Simulation summary

According to DFT-r2SCAN, orthorhombic Co1 Ir1 Mo2 Ru2 Si6 (Fmm2) (remark: without LO-TO splitting) has a highest optical phonon frequency at Γ of 382 cm^-1.
At the rVV10 level, monoclinic Se6 Sn2 Ti1 (C2/m) (keeping the ZrSn2Se6 lattice) (remark: without LO-TO splitting) shows a highest optical phonon frequency at Γ of 234 cm^-1.
At the DFT-r2SCAN level, monoclinic ordered CsK0.5Rb0.5AuP (Pm) (4 GPa) (remark: without LO-TO splitting) shows a highest optical phonon frequency at Γ of 337 cm^-1.
At the PET-MAD-S 1.6 (machine-learned potential) level, monoclinic Co1 Si2 Zr2 (C2/m) (remark: without LO-TO splitting) shows a highest optical phonon frequency at Γ of 410 cm^-1.